Computed values

DFT-PBEsol run on Zr5Mo in Cmmm, P = 16 GPa finished: volume = 18.4 Å³ per atom
DFT-PBEsol run on Sc4SbS2 in Cmcm, ε_biax = -4.5% in the (001) plane finished: calculated band gap = 0.00 eV